With LAK on r²SCAN geometries, we obtain for an O atom (bonded to 3 Ga and 1 Zn; 3.28 Å from the defect) at an O vacancy holding one H (charge +1; as H on metal; the missing O was bonded to 2 In and 1 Zn; nearest metals In at 2.1 Å, In at 2.1 Å, Zn at 2.3 Å, Ga at 2.9 Å and Zn at 3.1 Å) in InGaZnO4 with an amorphous structure (remark: such values missed their lab check; a learned potential made the glass; the structure isn't a minimum in HSE06) a C_Q (e²qQ/h) of ¹⁷O of 3.94 MHz.